SrCa$_2$N$_2$ (space group C2/m) by r2SCAN → net magnetization 0.0 μ_B/atom
CrThS$_3$ (space group Pnma) by r²SCAN+rVV10 → atomic volume 20 Å³ per atom
A15 Ti$_3$Ir by PBEsol → net magnetization 0.0 μ_B/atom
Ti$_2$CH$_2$ (space group P-3m1) by r2SCAN → compression modulus 193 GPa